DFT results

At the RPBE level, the Zr adatom on Al/Zr-terminated P6/mmm Zr4Al3(10-11) (top atoms shifted to the lowest form found in the cut's own cell) (remark: the same calculation in r2SCAN missed its lab check on pure metals' adatoms; its lowest form is Zr on Al's site plus Al adatom; uses lower magnetic states in which it wasn't relaxed) shows a migration barrier parallel to [010] of 0.48 eV, an Ea of diffusion ∥ [010], formation energy included, stoichiometric crystal at 300 °C of 1.41 eV, a migration barrier along [010] relative to the lowest metastable state on the path of 0.16 eV, a diffusion barrier Em perpendicular to [010] of 1.65 eV, a diffusion activation energy Q = E_f + Em across [010], stoichiometric crystal at 300 °C of 2.59 eV and an energy barrier for migration transverse to [010] from the lowest metastable minimum on the path of 1.34 eV.

At the r²SCAN on HSE06 geometries level, interstitial B in monoclinic HfO2 (space group P21/c) (charge +2, spin 1/2, about C1 symmetry, nucleus: Hf with 7 O at 2.01 to 2.32 Å, 4.5 Å from the atom with the most spin) (remark: this charge is never the stable one; the isotropic part lacks core polarization) shows an isotropic component of the ¹⁷⁷Hf hyperfine tensor of 25.0 MHz and a ¹⁷⁷Hf dipolar HFC A_dip (A∥ = A_iso + 2A_dip) of 0.99 MHz.

At the r²SCAN-D4//ωB97X-D3(BJ) level, the gas-phase dissociative ionization e⁻ + ZrCl4(NCMe) → ZrCl3(NCMe) + Cl⁺ + 2 e⁻ (NCMe: acetonitrile) (remark: not checked against measurements) shows a thermochemical reaction threshold ΔE(0 K) of 17.68 eV.

According to DFT (r2SCAN), an In dopant on a Ge site (In_Ge) in zinc-blende Ge0.5Si0.5 (ordered approximant, net defect charge -1 e) has a distance of the indium atom from its nominal lattice position of 0.00 Å.

According to B3LYP-D4/C-PCM with 12 explicit outer waters, [Al(C5H9NO2)(OH)(H2O)4]2+ (solvent: water) (octahedral, singlet, ligand bound by 1 carboxyl O, protonated at amine N; ligand, in any protonation state: L-prolinate) has an Al–O(ligand carboxyl) bond distance (mean) of 1.909 Å, a mean Al–O(hydroxo) distance of 1.825 Å, a mean Al–O(aqua) distance of 1.935 Å, a number of hydrogen bonds accepted from the solute by outer-shell water molecules of 9 and a number of hydrogen bonds accepted from outer-sphere water molecules of 2.

According to DFT (r2SCAN), an O atom (bonded to 1 In and 2 Ga at 1.87 to 2.15 Å) in amorphous In-Ga-Zn-O (In:Ga:Zn = 1:4:1) (pristine, quenched model 2) (remark: such values missed their lab check; a learned potential made the glass) has a ¹⁷O QCC (C_Q) of 5.50 MHz and an asymmetry parameter of the nuclear quadrupole interaction of 0.61.

At the rev-vdW-DF2 level, CHNH2* → CHNH* + H* on N/Ti-terminated TiN(100) (remark: the barrier may be too low, as DFT didn't follow the whole path) shows a breaking N-H bond distance at the TS of 1.40 Å, a transition-state imaginary-mode wavenumber with immobile slab atoms, sign dropped of 859 cm⁻¹, a net charge on the adsorbate at the saddle point (Bader partitioning) of -0.11 e and a zero-point energy correction to the forward activation energy of -0.21 eV.

According to PBE0-D3(BJ)/SMD//B3LYP-D4, the aqueous cleavage of the Si-Si bond of Si(OSiH3)2(SiH3)-SiH3 (a cluster model of silicon under its native oxide) by water (adduct-free direct route in pure H₂O, 3 explicit waters in addition to the reactants) (remark: this method missed its lab check; the change with temperature is unreliable) has a lg(k/s⁻¹) per bond from Eyring theory in pure H2O at 80 °C of -1.8 and a lg(k/s⁻¹) per bond from Eyring theory in pure H2O at 160 °C of -0.6.

According to rev-vdW-DF2, the decomposition of adsorbed cyclic CH(SiI2)CHCHCHCH to adsorbed cyclopentadienyl and adsorbed SiI2 on the silicon-terminated (011) surface of PtSi (axes ordered b < a < c) (remark: not checked against measurements) has a reaction energy with each species adsorbed separately of 0.54 eV.

According to ωB97M-V//ωB97X-D3(BJ), gaseous Mo(NH2)⁺ (cation of: amidomolybdenum) has a 2S+1 (ground state) of 5.

According to DFT-PBEsol, wurtzite-structure GaN with 4.17% of its cation sites occupied by B ((0001) layer, +3% biaxial strain, one quasi-random Ga46B2N48 structure, lowest polarization-inversion path found with no constraint on the path, 48 formula units) (remark: not checked against measurements) has an activation barrier for ferroelectric switching of 93.9 meV per formula unit.

At the optB86b-vdW on r²SCAN geometries level, Ni diffusing by the vacancy mechanism in Zr (space group P6_3/mmc, no. 194) (substituting for Zr, as a complex with a vacant Zr site) (remark: not checked against measurements) shows a migration barrier within the (001) plane of 0.73 eV, an upper bound on the migration barrier for three-dimensional diffusion of 0.73 eV, a highest saddle-point energy for solute jumps, relative to the most stable solute–vacancy pair of 0.74 eV and an Eb(solute–vacancy), with Eb > 0 for attraction of 0.15 eV.

According to PBE0-D3(BJ)/SMD//B3LYP-D4, Sn silicate Sn-O bond cleavage by H3PO4 (Sn(OH)3-OSi(OH)3 cluster, water as solvent) (extra explicit waters: 3, etchant: 1 M, path: new group binds to the metal first) (remark: this method missed its lab check; includes the metal's uptake of water; the metal may hold too few waters; forms with a further bridge, which can be much lower, were left out) has a reactant-complex free energy at 25 °C, referenced to the free reactants of -27.6 kJ/mol, a Gibbs free energy change at 25 °C from the separated reactants to transition state 1 (Sn-O bond-forming step) of -5.8 kJ/mol, a free-energy difference at 25 °C (first intermediate, with the bond intact and a non-water entering group attached to the metal, minus separated reactants) of -65.3 kJ/mol, a Gibbs free energy change from the isolated reactants to the second transition state (involving 2 H transfers) at 25 °C of -41.7 kJ/mol, a Gibbs free energy change at 25 °C from the separated reactants to the second intermediate, with the bond intact and a new non-water ligand on the metal center of -43.1 kJ/mol and a ΔG of the product complex vs. separated reactants (25 °C) of -47.2 kJ/mol.

At the transition-state theory on optB88-vdW//r²SCAN+rVV10 level, the reaction HfCp(NMe2)3 → C11H22HfN3* + H* (by C-H scission; HfCp(NMe2)3 = (cyclopentadienyl)tris(dimethylamido)hafnium) at a full inhibitor layer of 1-hexyne (bound by BuCCH → C6H9* + ½ H2; 5.4 per nm²), less one molecule per cell, on bare W(110) surface (A = 1.48 nm², P = 10 Pa) (remark: not checked against measurements; an unconfirmed saddle; with estimated vibrations) shows an Arrhenius activation energy Ea with the adsorbed state as initial state, T = 250 °C of 2.45 eV, a common logarithm of the forward reaction rate coefficient (per second, from the adsorbed state) at 250 °C of -15.4 and a log10 of the reaction probability per surface collision at 250 °C of -27.7.

At the DD-PBE0 + transition-state theory with r²SCAN prefactors level, interstitial H in amorphous In-Ga-Zn-O with an In:Ga:Zn atomic ratio of 3:1:2 (remark: a learned potential made the glass; the activation energy is too high, to judge by measurements) shows an inter-sample standard deviation of the diffusivity activation energy, charge state +1, between 100 and 400 °C of 0.21 eV.

According to B2GP-PLYP-D3(BJ)//ωB97X-D3(BJ), the gas-phase dissociative ionization e⁻ + SiMe2(NiPr2) → SiMe2 + NiPr2⁺ (rearranged) + 2 e⁻ (remark: not checked against measurements) has a thermochemical reaction threshold ΔE(0 K) of 7.90 eV.